Task: estimate the HLE17 result for a cobalt atom occupying a silicon lattice site in K2NiF4-type Ca2SiO4 (site fraction 1/5).
Answer: net spin moment of the cell 2.999 μB and largest spin moment on one atom 2.300 μB

Task: estimate the MGGAC result for a chromium atom occupying a manganese lattice site in cubic FrMnF3 (Pm-3m) (site fraction 1/6).
Answer: net spin moment of the cell 1.022 μB and largest spin moment on one atom 4.637 μB

Task: estimate the PBEsol result for an arsenic atom occupying a sulfur lattice site (site 2 of 2) in rhombohedral ScBi3S6 (R-3) (site fraction 1/24).
Answer: net spin moment of the cell 1 μB and largest spin moment on one atom 0.307 μB

Task: estimate the AM05 result for a sulfur atom occupying an oxygen lattice site (next to 6 Ba) in rhombohedral Ba3NiO4 (R-3c) (site fraction 1/16).
Answer: net spin moment of the cell 8 μB and largest spin moment on one atom 1.266 μB

Task: estimate the r2SCAN+rVV10 result for a gallium atom occupying a ruthenium lattice site in rhombohedral Ba2LaRuO6 (R-3) (site fraction 1/4) (remark: not the ground state).
Answer: net spin moment of the cell 7 μB and largest spin moment on one atom 1.568 μB

Task: estimate the HSE06 result for a neutral Bi vacancy (site 1 of 2) in RbKSn2Bi2 (P3m1) (24-atom cell) (remark: doubtful).
Answer: net spin moment of the cell 1 μB

Task: estimate the LDA result for the neutral lithium interstitial in tetragonal HfZr2TiO8 (P-42m) (24 atoms per supercell).
Answer: net spin moment of the cell 1 μB and largest spin moment on one atom 0.417 μB

Q: What does PBEsol give for an iron atom occupying a tantalum lattice site in M-YTaO4 (C2/c) (site fraction 1/4)?
A: The net spin moment of the cell is 3 μB and the largest spin moment on one atom is 2.061 μB.

Q: What does vdW-DF2 give for a germanium atom occupying a phosphorus lattice site in chalcopyrite MgSiP2 (site fraction 1/20)?
A: The net spin moment of the cell is 0.999 μB and the largest spin moment on one atom is 0.262 μB.

Q: What does r2SCAN+rVV10 give for Mo substituting for As (6-fold site) in alpha-As2Te3 (C2/m) (12.5% Mo)?
A: The net spin moment of the cell is 3.001 μB and the largest spin moment on one atom is 2.271 μB.

Task: estimate the PBEsol+U result for a silver atom occupying an iron lattice site in rhombohedral LiLa2FeO6 (R-3) (site fraction 1/4) (remark: not the ground state).
Answer: net spin moment of the cell 9 μB and largest spin moment on one atom 2.817 μB

Task: estimate the r2SCAN result for the neutral lanthanum vacancy in tetragonal La2FeAlO6 (I4/m) (40 atoms per supercell) (remark: not the ground state).
Answer: net spin moment of the cell 17 μB and largest spin moment on one atom 3.516 μB